First-principles data

formula; symmetry; method; powder d [pm/V]; largest d with pump and harmonic polarised alike [pm/V]; Miller ratio [pm/V]
Rb2PbO3; Cmc21; DFT-r2SCAN; 3.43; 5.01; 0.234
LaY₂ScSe₆; R3; DFT-r2SCAN; 6.31; 9.17; 0.032
AsSeS; P21; DFT-r2SCAN; 13.9; 24.8; 0.074
ordered AgBSe₁.₅S₀.₅; C2; DFT-r2SCAN; 21.4; 36.3; 0.065